DFT results

compound  space group  system  method  remark  surface energy σ [J m⁻²]
RhNi₂Y₃Sb₃  Pnma  (100) surface, no spin  DFT (r2SCAN)  perhaps lowered by a distortion  1.3
SbTe₅  P2/m  (102) surface  r²SCAN+rVV10  -  0.4
Al3F11  C2/m  (110) surface  DFT (r2SCAN)  -  0.8
NbS  I41md  (112) surface  DFT (r2SCAN)  -  1.1